Calculated properties

Compound; Space group; Case; Method; Remark; Result
CsCdBiBr6; P312, trigonal; -; DFT (PBEsol); -; "elastic constant C33 11.48 GPa; elastic constant C44 4.97 GPa; Poisson's ratio (Hill average) 0.347; longitudinal speed of sound in a polycrystal 2.038 km/s; transverse speed of sound in a polycrystal 0.987 km/s; elastic Debye temperature 96.15 K"
TaNb2Se6H3; Cm; Cm order with 33% unlike pairs; HSE06+D3; -; volume 17 Å³ per atom
post-perovskite MgGeO3; -; +2% biaxial strain parallel to (100); rigid-ion Morse (force field); -; "energy relative to the unstrained cell 9.065 meV/atom; mean in-plane stress, positive in tension 7.393 GPa"
BaTaO3; Pm-3m, cubic; -; r2SCAN meta-GGA; -; density of states within about 0.4 eV of the Fermi level 0.238 states/eV per atom
Mg2Hg2STe3; P3m1, trigonal; -; MACE-MPA-0+D3(BJ) (machine-learned potential); -; bulk modulus 41 GPa
H5NCl2; Imm2; +5.4% shear strain between [010] and [001]; HLE17; -; mean electron effective mass 0.55 electron masses
ScSeS; P-1; -; DFT (PBEsol); -; bulk modulus 57 GPa
Ni2Pd; P2/m, monoclinic; -; MACE-MPA-0 (machine-learned potential); -; lowest optical phonon at the zone centre (negative if imaginary) 73.01 cm⁻¹
Ga3BP2Sb2; Cm, monoclinic; -; SevenNet-l3i5 (machine-learned potential); -; lowest optical phonon at the zone centre (negative if imaginary) 38.58 cm⁻¹
NdGdBiSb3; C2/m; -; PBE+U; 4f levels left out; computed gap between filled and empty bands at the mesh's k-points, which can be wider than the band gap (0 if under 0.1 eV) 0.00 eV
ZnGaAlS4; I-4, tetragonal; +1.2% biaxial strain parallel to (001); PBEsol+D3(BJ); -; mean electron effective mass 0.24 electron masses
CoTi2S4; C2/m; at 2 GPa; r2SCAN meta-GGA; -; density of states within about 0.2 eV of the Fermi level 0.544 states/eV per atom